First-principles data

Within PBEsol + Boltzmann transport with a constant mean free path, Lu3Ni8Al [P6_3/mmc] (r2SCAN structure) (remark: not checked against measurements) is found to have a transverse orbital magnetoresistance Δρ/ρ at Bλ = 100 T nm (averaged over three axes) of 5.4 %, a transverse orbital magnetoresistance Δρ/ρ at Bλ = 1000 T nm (averaged over three axes) of 95 %, an ordinary (orbital) longitudinal magnetoresistance averaged over three axes at a field–mean-free-path product of 100 T nm of 2.7 % and an ordinary (orbital) longitudinal magnetoresistance averaged over three axes at a field–mean-free-path product of 1000 T nm of 32 %.
BaAl2 [Fd-3m] (r2SCAN structure) was studied in LAK + Boltzmann transport with a constant mean free path (remark: not checked against measurements), where its transverse orbital magnetoresistance Δρ/ρ at Bλ = 100 T nm (averaged over three axes) equals 1.2 %, its transverse orbital magnetoresistance Δρ/ρ at Bλ = 1000 T nm (averaged over three axes) equals 40 %, its ordinary (orbital) longitudinal magnetoresistance averaged over three axes at a field–mean-free-path product of 100 T nm equals 0.44 % and its ordinary (orbital) longitudinal magnetoresistance averaged over three axes at a field–mean-free-path product of 1000 T nm equals 7.0 %.
Within r²SCAN+SOC + Boltzmann transport with a constant mean free path, ZrIr3B4 [P63/m] (r2SCAN structure) (remark: not checked against measurements) is found to have a transverse orbital magnetoresistance Δρ/ρ at Bλ = 100 T nm (averaged over three axes) of 0.87 %, a transverse orbital magnetoresistance Δρ/ρ at Bλ = 1000 T nm (averaged over three axes) of 30 %, an ordinary (orbital) longitudinal magnetoresistance averaged over three axes at a field–mean-free-path product of 100 T nm of 0.49 % and an ordinary (orbital) longitudinal magnetoresistance averaged over three axes at a field–mean-free-path product of 1000 T nm of 18 %.
Within PBEsol + Boltzmann transport with a constant mean free path, tetragonal BaNi2As2 [I4/mmm] (r2SCAN structure) (remark: not checked against measurements) is found to have a transverse orbital magnetoresistance Δρ/ρ at Bλ = 100 T nm (averaged over three axes) of 1.1 %, a transverse orbital magnetoresistance Δρ/ρ at Bλ = 1000 T nm (averaged over three axes) of 36 %, an ordinary (orbital) longitudinal magnetoresistance averaged over three axes at a field–mean-free-path product of 100 T nm of 0.26 % and an ordinary (orbital) longitudinal magnetoresistance averaged over three axes at a field–mean-free-path product of 1000 T nm of 8.6 %.